DFT results

Formula  Space group  System  Functional  Remark  Result
theta-Al2O3  C2/m  Ga on Al's site next to Hf on Al's site, charge 0, spin 1/2, on the Al site with 4 O at a mean 1.77 Å and the Al site with 6 O at a mean 1.93 Å, about C1 symmetry, nucleus: Al with 6 O at 1.80 to 2.01 Å, 4.42 Å from the atom with the most spin  DD-PBE0 on HSE06 geometries  this charge is never the stable one  ²⁷Al quadrupolar coupling constant -7.00 MHz; site spin magnetisation (Voronoi-cell integration) 0.007 electrons
Zr(MeCp)(CH3) adsorbed on Si-terminated ZrSi2(021) (axes c < a < b)  -  -  rev-vdW-DF2  -  minimum bond length from adsorbed-species zirconium to surface silicon 2.63 angstrom; nearest-neighbour distance from adsorbate Zr to surface Zr 3.30 angstrom; minimum bond length from adsorbed-species carbon to surface zirconium 2.62 angstrom; minimum bond length from adsorbed-species hydrogen to surface zirconium 2.25 angstrom; longest Zr–C bond in the adsorbed species 2.54 angstrom; max. C-C bond length (adsorbate) 1.50 angstrom
amorphous oxide with a metal composition of In:Ga:Zn = 2:1:2  -  Ga atom (bonded to 4 O; 3.63 Å from the defect) at an O vacancy (charge +2; the missing O was bonded to 1 In, 1 Ga and 1 Zn; nearest metals Zn at 2.7 Å, Zn at 2.7 Å, Ga at 2.8 Å, In at 3.1 Å and Ga at 3.6 Å)  r²SCAN  not checked against measurements; a learned potential made the glass; includes a lasting rearrangement of the glass; without the cell's charged background, about 0.2 eV higher per unit of positive charge; with the core hole its sign may differ  ΔEB(Ga 1s, initial state) with respect to the pristine-film Ga average 0.10 eV; defect-induced initial-state shift in the Ga 1s binding energy of the same atom 0.01 eV
OH-terminated amorphous InGaZnO4 (6.9 OH nm⁻²)  -  band of the Ga-O stretch of O bonded to Ga and Si (mixed with the Si-O stretch of O bonded to Ga and Si; symmetric Si-C stretch of CH3 bonded to Si; one mode per cell) at the reacting site after the step O-H* + SiMe3(NMe2) → O-SiMe3* + HNMe2, 1.2 nm² per periodic cell  PBEsol  not checked against measurements; one small patch, and a learned potential made the glass; the product may have lower forms; rough, from few k-points  IIR per cell (in-plane, x + y) 26 km/mol
4H-SiC  P63mc  Mg on Si's site next to P on Si's site, in its lowest form at each charge  HSE06  not checked against measurements  (+/0) charge transition level above the VBM 0.34 eV; pressure coefficient of the energy separation from the VBM up to the (+1/0) level 0 meV/GPa; pressure coefficient of the energy separation from the (+1/0) level up to the CBM 2 meV/GPa
first intermediate in the aqueous cleavage of the Si-N bond of Si(NH2)(OH)2-N(SiH3)2 (a cluster model of silicon nitride) by HF with HCl  -  3 further explicit waters, etchant at 1 mol/L, its parts already together, associative path; at this point: adduct  ωB97M-V/SMD//B3LYP-D4  -  WBI(Si–N_leaving) 0.71; IAO charge on the central Si atom 1.86 e; IAO charge on the leaving N -1.34 e; Wiberg bond order of the new Si–F bond 0.49
hexagonal La2O3  -  germanium dopant on a lanthanum site complexed with an yttrium dopant on a lanthanum site, charge -3, atom: Y with 7 O at 2.16 to 3.07 Å, part of the defect  r²SCAN  -  ground-state q_Bader(Y) 2.17 e
reaction Ir(C2H4)2(acac)* + O* → Ir(C2H4)2* + CH3C(O)2CHC(CH3)O* on Ir(211) precovered with 7.7 O per nm²  -  1.82 nm² cell, acac: acetylacetonate  optB88-vdW//rev-vdW-DF2  the same calculation in rev-vdW-DF2 missed its lab check on clean surfaces' barriers; the barrier may be too high, as the path starts above the reactants' lowest state; the path may rise further; only an estimate, as no saddle converged  ΔE‡ from the separately adsorbed reactants 2.77 eV